r2SCAN+U run on InCuTlF₆ [No. 74] finished: electrons per atom (filled shells, Tl 6s) = 1.9, band centre from the valence band top (filled shells, Tl 6s) = -2.37 eV, electrons per atom (filled shells, Tl 6p) = 0.3, band centre from the valence band top (filled shells, Tl 6p) = -2.82 eV, electrons per atom (filled shells, Cu 3d) = 9.1, band centre from the valence band top (filled shells, Cu 3d) = -2.91 eV
DFT-r2SCAN run on Ga₄Ni₅La₂ [No. 69] finished: net moment = 0.05 μB per atom
r2SCAN shifted to the HSE06 gap run on Bi₆Ca₄O₁₃ [No. 38] finished: refractive index at long wavelengths = 2.22, electronic permittivity = 4.92, refractive index at 589 nm = 2.32, birefringence at long wavelengths = 0.124, birefringence at 589 nm = 0.163, Abbe number = 14
DFT-r2SCAN run on SrNi6Al12 [R-3m] finished: mean Bader basin volume (Sr) = 19.4 Å³, mean Bader basin volume (Ni) = 26.0 Å³, mean Bader basin volume (Al) = 9.6 Å³